Q: What does r²SCAN give for O3Rb3Rh (Cmcm, #63)?
A: The mean Bader basin volume V_Bader of Rb is 26.3 Å3, the mean Bader basin volume V_Bader of Rh is 22.2 Å3 and the mean Bader basin volume V_Bader of O is 17.8 Å3.

Q: What does r²SCAN give for CY2 (Fd-3m, #227)?
A: The mean Bader basin volume V_Bader of Y is 21.3 Å3 and the mean Bader basin volume V_Bader of C is 22.0 Å3.

Task: estimate the r2SCAN+U result for MoP2O7 (C2).
Answer: mean Bader basin volume V_Bader of Mo 10.6 Å3, mean Bader basin volume V_Bader of P 2.7 Å3 and mean Bader basin volume V_Bader of O 14.8 Å3

Task: estimate the r²SCAN result for CuF8K2 (C2/m, #12).
Answer: mean Bader basin volume V_Bader of K 20.3 Å3, mean Bader basin volume V_Bader of Cu 6.4 Å3 and mean Bader basin volume V_Bader of F 14.9 Å3

Q: What does r2SCAN+U give for F6MnSn2 (C2/c, #15)?
A: The mean Bader basin volume V_Bader of Mn is 11.0 Å3, the mean Bader basin volume V_Bader of Sn is 26.3 Å3 and the mean Bader basin volume V_Bader of F is 15.2 Å3.

Q: What does r²SCAN give for Ir6NiRu2 (C2/m, #12)?
A: The mean Bader basin volume V_Bader of Ni is 9.9 Å3, the mean Bader basin volume V_Bader of Ru is 12.7 Å3 and the mean Bader basin volume V_Bader of Ir is 14.6 Å3.

Task: estimate the r2SCAN+U result for CoF6FeNi (P42nm, #102).
Answer: mean Bader basin volume V_Bader of Ni 8.9 Å3, mean Bader basin volume V_Bader of Co 9.3 Å3, mean Bader basin volume V_Bader of Fe 9.7 Å3 and mean Bader basin volume V_Bader of F 12.9 Å3

Q: What does r2SCAN+rVV10 give for Gd6I10Ir (P-1, #2)?
A: The mean Bader basin volume V_Bader of Gd is 19.3 Å3, the mean Bader basin volume V_Bader of Ir is 38.0 Å3 and the mean Bader basin volume V_Bader of I is 48.1 Å3.

Task: estimate the r²SCAN result for AsCu4 (I4/m, #87).
Answer: mean Bader basin volume V_Bader of Cu 11.5 Å3 and mean Bader basin volume V_Bader of As 16.6 Å3

Q: What does r²SCAN give for Au3Ba5 (P63/mcm, #193)?
A: The mean Bader basin volume V_Bader of Ba is 34.7 Å3 and the mean Bader basin volume V_Bader of Au is 44.3 Å3.

Q: What does r²SCAN give for Cu2Se2Tl (I4/mmm, #139)?
A: The mean Bader basin volume V_Bader of Tl is 28.5 Å3, the mean Bader basin volume V_Bader of Cu is 12.9 Å3 and the mean Bader basin volume V_Bader of Se is 26.1 Å3.

Q: What does r²SCAN give for pyrochlore Gd2O7Sn2?
A: The mean Bader basin volume V_Bader of Gd is 14.5 Å3, the mean Bader basin volume V_Bader of Sn is 10.0 Å3 and the mean Bader basin volume V_Bader of O is 13.5 Å3.